Computed values

crystal  space group  functional  result
olivine-type NaGdGeO₄  -  r2SCAN  RMS atomic displacement (Na, a axis, 298 K) 0.119 Å; rms displacement u_rms of Na along [010] at T = 298 K 0.109 Å; u_rms of Na along c at 298 K 0.103 Å; RMS atomic displacement (Gd, a axis, 298 K) 0.070 Å; rms displacement u_rms of Gd along [010] at T = 298 K 0.072 Å; u_rms of Gd along c at 298 K 0.075 Å
BP3N6  P21/c  r2SCAN  RMS atomic displacement (B, a axis, 298 K) 0.057 Å; rms displacement u_rms of B along [010] at T = 298 K 0.056 Å; u_rms of B along c at 298 K 0.057 Å; RMS atomic displacement (P, a axis, 298 K) 0.047 Å; rms displacement u_rms of P along [010] at T = 298 K 0.047 Å; u_rms of P along c at 298 K 0.052 Å